Crystal & Symmetry & Case & Theory & Remark & Result \\
\hline
B2 LuIr & Pm-3m & -0.5% biaxial strain in the (001) plane & WC & doubtful & DOS within ~0.2 eV of EF 0.219 states/eV per atom; Fermi-surface average of vF 2.390 10⁵ m/s \\
TaCu & C2/m & +2% (010) biaxial strain & PBE+rVV10L & - & DOS within ~0.2 eV of EF 0.748 states/eV per atom \\
TaNbN & P4/nmm & - & PBEsol & - & DOS within ~0.2 eV of EF 0.541 states/eV per atom \\
L21 Co2MnTi & - & - & LDA (VWN) & - & DOS within ~0.2 eV of EF 0.530 states/eV per atom; Fermi-surface average of vF 2.651 10⁵ m/s; spin polarization ratio near the Fermi energy 46.29 %; largest local magnetic moment (spin contribution) 2.960 μ_B \\